Computed values

[HSE06] MoNi8 in I4/mmm, (100) slab, 7.4 Å film: electronic DOS in a window of about ±0.2 eV centered on the Fermi energy = 0.332 states/eV per atom, spin polarization around the Fermi energy = 14.01 %, highest spin magnetic moment among all atomic sites = 0.919 μB
[HISS] TiMoAlC in P63mc: electronic DOS in a window of about ±0.2 eV centered on the Fermi energy = 0.334 states/eV per atom
[HSE06] Pt2AgB in R3m: electronic DOS in a window of about ±0.2 eV centered on the Fermi energy = 0.186 states/eV per atom, ⟨v_F⟩ = 8.511 10⁵ m/s
[vdW-DF-cx] Ta5Fe in P4/mmm: electronic DOS in a window of about ±0.2 eV centered on the Fermi energy = 0.824 states/eV per atom, spin polarization around the Fermi energy = 5.40 %, highest spin magnetic moment among all atomic sites = 0.761 μB
[PBEsol] BaIn4Ge2 in P42/mnm, (001) slab, 4.5 Å film (remark: doubtful): electronic DOS in a window of about ±0.2 eV centered on the Fermi energy = 0.297 states/eV per atom
[WC] Rh2Pd in P-3m1, (0001) slab, 13.2 Å film: electronic DOS in a window of about ±0.2 eV centered on the Fermi energy = 1.932 states/eV per atom
[PBEsol] YRhNiB2C in I-4m2, (100) slab, 5.4 Å film: electronic DOS in a window of about ±0.2 eV centered on the Fermi energy = 0.421 states/eV per atom
[SG4] Ca6Zn5Ga in Cmmm, (010) surface, 22.9 Å film: electronic DOS in a window of about ±0.2 eV centered on the Fermi energy = 0.680 states/eV per atom